First-principles data

With ωB97M-V//PBE0-D3(BJ), we obtain for the gas-phase reaction SiMe2Cl2 + HF → SiMeFCl2 + CH4 a ΔrH(298 K) of -133.9 kJ/mol, a ΔGr at 298 K and 1 bar of -134 kJ/mol, a ΔGr at 500 K and 1 bar of -134 kJ/mol and a ΔGr at 700 K and 1 bar of -133 kJ/mol.

With r2SCAN-D4//ωB97X-D3(BJ), we obtain for the gas-phase reaction of RhCl(PF3)2 with SiH2Cl2 giving the oxidative-addition product Rh(SiH2Cl)Cl2(PF3)2 (remark: the same calculation in ωB97M-V missed its lab check on transition metals' reaction enthalpies; a species has a lower, rearranged form) a reaction enthalpy ΔHr (298 K) of -59.3 kJ/mol.

Calculations on the gas-phase reaction Al(hfac)(CH3)2 → Al(hfac)(CH2) + CH4 (hfac: hexafluoroacetylacetonate) with r2SCAN-D4//PBE0-D3(BJ) (remark: not checked against measurements; a ground state's spin is unsure) yield a heat of reaction, ΔH, at 298 K of 218.9 kJ/mol.

With CCSD(T)//ωB97X-D3(BJ), we obtain for the protonolysis reaction ScCl3(g) + H2O2(g) → Sc(OOH)Cl2(g) + HCl(g) (remark: the same calculation in ωB97M-V missed its lab check on transition metals' reaction enthalpies) a reaction enthalpy ΔHr (298 K) of -20.9 kJ/mol.

Calculations on the gas-phase reaction LaCl3 + NH3 → LaCl2(NH2) + HCl with CCSD(T)//PBE0-D3(BJ) (remark: not checked against measurements) yield a ΔrH(298 K) of 116.2 kJ/mol.

Calculations on the gas-phase reaction HfCl3(NHEt) → HfHCl3 + HN=CHMe with ωB97M-V//PBE0-D3(BJ) (remark: not checked against measurements) yield a ΔrH(298 K) of 215.9 kJ/mol, a ΔGr at 298 K and 1 bar of 169 kJ/mol, a ΔGr at 500 K and 1 bar of 135 kJ/mol and a ΔGr at 700 K and 1 bar of 101 kJ/mol.

Calculations on the gas-phase reaction SiH2(NHtBu)2 + HF → SiHF(NHtBu)2 + H2 with PBE0-D3(BJ) yield a ΔrH(298 K) of -139.2 kJ/mol and an entropy of reaction at 298 K and 1 bar of -22 J/(mol K).

Calculations on the gas-phase reaction In(iPr-fmd)3 + NH3 → In(NH2)(iPr-fmd)2 + HiPr-fmd (iPr-fmd: N,N'-diisopropylformamidinato) with r2SCAN-D4//PBE0-D3(BJ) (remark: not checked against measurements) yield a ΔrH(298 K) of 80.8 kJ/mol.

With ωB97M-V//ωB97X-D3(BJ) (ωB97X-V for some structures), we obtain for the gas-phase oxidative addition MoCp(CO)(NO) + CH3CH2I → Mo(C2H5)CpI(CO)(NO) (remark: this method missed its lab check on transition metals' reaction enthalpies) a reaction enthalpy ΔHr (298 K) of -160.4 kJ/mol, a reaction Gibbs free energy (T = 100 °C, p = 1 bar) of -89.1 kJ/mol, a reaction Gibbs free energy (T = 200 °C, p = 1 bar) of -69.7 kJ/mol, a reaction Gibbs free energy (T = 300 °C, p = 1 bar) of -50.6 kJ/mol and a reaction Gibbs free energy (T = 400 °C, p = 1 bar) of -31.6 kJ/mol.

With PBE0-D3(BJ), we obtain for the gas-phase reaction PH2(NEtMe) → PH3 + MeN=CHMe (remark: not checked against measurements) a ΔrH(298 K) of 66.1 kJ/mol and an entropy of reaction at 298 K and 1 bar of 155 J/(mol K).

Calculations on the gas-phase reaction WOCl → WO + Cl with ωB97M-V//PBE0-D3(BJ) in PySCF (remark: spin-orbit coupling is treated only roughly; a ground state's spin is unsure) yield a heat of reaction, ΔH, at 298 K of 433.1 kJ/mol.

Calculations on the gas-phase reaction Al(CH3CH(CH3)O)(CH3)2 → AlH(CH3)2 + CH3C(CH3)O with optB88-vdW//PBE0-D3(BJ) (remark: the same calculation in ωB97M-V missed its lab check) yield a heat of reaction, ΔH, at 298 K of 179.5 kJ/mol.

With r2SCAN-D4//ωB97X-D3(BJ), we obtain for the insertion reaction SiH2(CH3)2 + SiH2 → CH3SiH(CH3)SiH3 in the gas phase a reaction enthalpy ΔHr (298 K) of -247.9 kJ/mol.

With PBE0-D3(BJ)//ωB97X-D3(BJ), we obtain for the gas-phase reaction of Mo(CO)5 with CH3CH2I giving the oxidative-addition product Mo(C2H5)I(CO)5 (remark: the same calculation in ωB97M-V missed its lab check on transition metals' reaction enthalpies; a species has a lower, rearranged form) a reaction enthalpy ΔHr (298 K) of -34.4 kJ/mol.

Calculations on the gas-phase reaction Zn(OEt)2 + H2S → Zn(OEt)(SH) + EtOH with r2SCAN-D4//PBE0-D3(BJ) (remark: not checked against measurements) yield a ΔrH(298 K) of -56.1 kJ/mol.

With PBE0-D3(BJ)//ωB97X-D3(BJ), we obtain for the homogeneous gas reaction in which AlF3 and SiH2I2 swap ligands to yield AlF2I and SiH2FI (remark: not checked against measurements) a reaction enthalpy ΔHr (298 K) of -15.1 kJ/mol.

Calculations on the gas-phase reaction Hf(N(CH3)2)3Cp → Hf(N(CH3)2)2Cp + N(CH3)2 with PBE0-D3(BJ) (remark: not checked against measurements) yield a heat of reaction, ΔH, at 298 K of 357.4 kJ/mol and an entropy of reaction at 298 K and 1 bar of 200 J/(mol K).

Calculations on the gas-phase reaction MoOCl4 + Si(OH)2(OSiH3)2 → Mo(OSi(OH)(OSiH3)2)(OH)Cl4 (second reactant: a molecular model of a geminal silanol; surface modeled: silica) with ωB97M-V//ωB97X-D3(BJ) (remark: not checked against measurements) yield a reaction enthalpy ΔHr (298 K) of 36.3 kJ/mol, a reaction Gibbs free energy (T = 100 °C, p = 1 bar) of 107.8 kJ/mol, a reaction Gibbs free energy (T = 200 °C, p = 1 bar) of 127.7 kJ/mol, a reaction Gibbs free energy (T = 300 °C, p = 1 bar) of 147.4 kJ/mol and a reaction Gibbs free energy (T = 400 °C, p = 1 bar) of 167.1 kJ/mol.

With rev-vdW-DF2//PBE0-D3(BJ), we obtain for the gas-phase reaction CH3NCH2 → CH2NCH2 + H (remark: not checked against measurements) a heat of reaction, ΔH, at 298 K of 359.7 kJ/mol.

With CCSD(T)//PBE0-D3(BJ), we obtain for the gas-phase reaction Sn(OEt)4 + HF → SnF(OEt)3 + EtOH (remark: not checked against measurements) a ΔrH(298 K) of -20.3 kJ/mol.

With ωB97M-V//PBE0-D3(BJ), we obtain for the gas-phase reaction cyclo[CH2CH2CH2CH2CH2CH2CHCH] → cyclo[CH2CH2CH2CHCH2CH2CHCH] + H (remark: not checked against measurements) a heat of reaction, ΔH, at 298 K of 384.5 kJ/mol.

With PBE0-D3(BJ)//ωB97X-D3(BJ), we obtain for the homogeneous gas reaction in which MoO2Br2 and AlI3 swap ligands to yield MoO2BrI and AlBrI2 (remark: not checked against measurements) a reaction enthalpy ΔHr (298 K) of -4.5 kJ/mol.

Calculations on the homogeneous gas reaction in which AlF3 and Zn(C2H5)2 swap ligands to yield Al(C2H5)F2 and Zn(C2H5)F with PW6B95-D3(BJ)//ωB97X-D3(BJ) (remark: not checked against measurements) yield a reaction enthalpy ΔHr (298 K) of 46.8 kJ/mol.

With ωB97M-V//ωB97X-D3(BJ), we obtain for the gas-phase reaction Hf(CH3)2Cp2 + Si(OH)2(OSiH3)2 → Hf(OSi(OH)(OSiH3)2)(CH3)Cp2 + CH4 (second reactant: a molecular model of a geminal silanol; surface modeled: silica) (remark: not checked against measurements) a reaction enthalpy ΔHr (298 K) of -206.6 kJ/mol, a reaction Gibbs free energy (T = 100 °C, p = 1 bar) of -178.4 kJ/mol, a reaction Gibbs free energy (T = 200 °C, p = 1 bar) of -169.9 kJ/mol, a reaction Gibbs free energy (T = 300 °C, p = 1 bar) of -161.1 kJ/mol and a reaction Gibbs free energy (T = 400 °C, p = 1 bar) of -152.0 kJ/mol.